{"formula": "Aurivillius-phase W2Bi2O9", "sg": "Pbcn, no. 60", "case": "bismuth-on-tungsten antisite defect", "xc": "r2SCAN with HSE06 band edges", "ZPL energy for electron capture by the 0 charge state [eV]": 2.86, "d_FC (electron capture, initial charge state 0) [eV]": 1.18, "mean phonon energy E_ph for capture of an electron by the 0 charge state [meV]": 55, "S (Huang–Rhys, lower bound) for e⁻ capture at q = 0": 21.3, "classical nonradiative multiphonon (NMP) barrier for electron capture in charge state 0 [eV]": 0.60, "free-to-bound emission peak (radiative electron capture, initial q = 0) [eV]": 1.69}
{"formula": "NiAs-type SnIr", "case": "iridium interstitial migration, path: the easiest", "xc": "r2SCAN on a learned potential's paths", "activation barrier for hopping [eV]": 2.39}